Calculated properties

formula & space group & theory & remark & energy of mixing from RuSn8 and RuPb8 in the P-62m structure [meV/atom] \\
\hline
intermetallic RuSnPb$_{7}$ & #174 & DFT (r2SCAN) & doubtful: the cell and its end members may not have kept one structure & 28.04 \\